First-principles data

| Formula | Symmetry | Functional | Optimally tuned short-range exact-exchange fraction [%] | Spread of the Wannier function used for tuning [Å²] |
|---|---|---|---|---|
| AgHg<sub>3</sub>Si<sub>2</sub>OF<sub>13</sub> | R3m | an optimally tuned hybrid (PBE-based) | 48.4 | 0.68 |
| RbPO<sub>3</sub> | P2<sub>1</sub>2<sub>1</sub>2<sub>1</sub> | an optimally tuned hybrid (PBE-based) | 37.3 | 1.24 |
| LiSrP | P6<sub>3</sub>/mmc | an optimally tuned hybrid (PBE-based) | 26.6 | 3.32 |